Simulation summary

r2SCAN + harmonic transition-state theory predicts that a regular Si-Si bond near the SiO$_{2}$/Si(001) interface (model 2) (1.9 Å into the Si from interface 1, total charge +1, reaction: Si-H-Si → Si-Si + H on a nearby anion) (remark: one path at one site in one model; only H's modes are counted; no tunnelling; not checked against measurements) has a kinetic isotope effect on the forward rate, hydrogen over deuterium (at 125 °C) of 1.9 and a kinetic isotope effect on the forward rate, hydrogen over deuterium (at 400 °C) of 1.6.